Calculated properties

When BaGe$_{4}$O$_{9}$ in P321 is calculated with DD-RSH-CAM with spin-orbit coupling, the calculated electronic band gap is 7.30 eV.